Calculated properties

NiHfSi (R$\bar{3}$m), (10$\bar{1}$1) slab, thickness t = 10.5 Å / DFT (PBEsol) / surface formation energy 2.1 J/m2
HfTi2Ga2 (P4/mbm), (100) surface, 10.8 Å film / WC (remark: doubtful: it includes the strain energy of another functional's geometry) / surface formation energy 2.2 J/m2
calcium copper oxychloride (Ca$_{2}$CuO$_{2}$Cl$_{2}$) (I4/mmm), (100) slab, thickness t = 9.6 Å / HSEsol (remark: doubtful: it includes the strain energy of another functional's geometry) / surface formation energy 1.0 J/m2
AuSb (Fm$\bar{3}$m), (110) slab, thickness t = 8.0 Å / hybrid DFT (HSE06) (remark: doubtful: it includes the strain energy of another functional's geometry) / surface formation energy 0.5 J/m2
Pd$_{3}$V$_{2}$ (Cmcm), (100) slab, thickness t = 13.5 Å / SevenNet-l3i5 (machine-learned potential) / surface formation energy 1.4 J/m2
Fe$_{8}$Si (I4/mmm), (101) slab, thickness t = 12.5 Å / HISS (remark: doubtful: it includes the strain energy of another functional's geometry) / surface formation energy -1.3 J/m2
YLa$_{2}$Mg (C2/m), (100) slab, thickness t = 7.8 Å / HISS (remark: doubtful: it includes the strain energy of another functional's geometry) / surface formation energy 0.8 J/m2
Sn$_{3}$IrCa (I4mm), (100) slab, thickness t = 9.5 Å / r2SCAN+SOC / surface formation energy 0.6 J/m2
CdPb$_{4}$STe$_{4}$ (R$\bar{3}$m), (11$\bar{2}$0) slab, thickness t = 8.8 Å / hybrid DFT (HSE06) / surface formation energy 0.2 J/m2
InPtU (P$\bar{6}$2m), (10$\bar{1}$0) slab, thickness t = 12.6 Å / PET-OMat-S (machine-learned potential) / surface formation energy 1.2 J/m2
PtCs$_{3}$O$_{4}$ (I4/mmm), (100) slab, thickness t = 13.5 Å / DFT (PBEsol) / surface formation energy 0.4 J/m2
Bi$_{2}$NdLi$_{3}$ (P$\bar{3}$m1), (10$\bar{1}$0) slab, thickness t = 8.1 Å / PET-OMat-S (machine-learned potential) / surface formation energy 0.7 J/m2
Cu$_{3}$NiPt$_{2}$ (C2/m), (100) slab, thickness t = 3.9 Å / EAM (force field) / surface formation energy 2.6 J/m2
IrScLiSb (F$\bar{4}$3m), (110) slab, thickness t = 4.5 Å / vdW-DF3-opt2 (remark: doubtful: it includes the strain energy of another functional's geometry) / surface formation energy 1.3 J/m2
Cu$_{2}$PtFe (I$\bar{4}$m2), (100) slab, thickness t = 3.7 Å / SevenNet-0 (machine-learned potential) / surface formation energy 1.6 J/m2
ordered In$_{0.2}$Ga$_{0.4}$Al$_{0.4}$N (I4mm), (110) slab, thickness t = 4.3 Å / DFT-LDA (remark: doubtful: it includes the strain energy of another functional's geometry) / surface formation energy 1.1 J/m2